{"compound": "Tl-doped 3C-SiC (F-43m, 7.6×10²⁰ cm⁻³, 1.56% of C sites substituted)", "system": "periodic charge-neutral doping, pristine r2SCAN lattice constants, SOC not included", "method": "LAK on r2SCAN geometries", "remark": "not checked against measurements", "computed mean position of the lowest impurity band in the majority spin channel within the gap above E_VBM [eV]": 1.33, "computed bottom of the lowest majority-spin dopant-induced band in the gap, with respect to the VBM [eV]": 1.18, "computed upper edge of the lowest majority-spin in-gap impurity band above the VBM [eV]": 1.82, "degree of filling of the lowest majority-spin impurity band in the forbidden gap [%]": 100, "share on Tl of the lowest majority-spin impurity band in the gap [%]": 32, "Tl neighbor projection of the lowest majority-spin in-gap impurity band [%]": 26}